indium phosphide–In0.875Ga0.125As0.125P0.875 heterointerface, pseudomorphic on InP(001)
functional: HSE06 with spin–orbit coupling
barrier height for electrons going from the first layer to the second layer: -0.049 eV
barrier height for holes going from the first layer to the second layer: -0.096 eV
calculated band gap Eg of the first layer: 1.384 eV
calculated band gap Eg of the second layer: 1.239 eV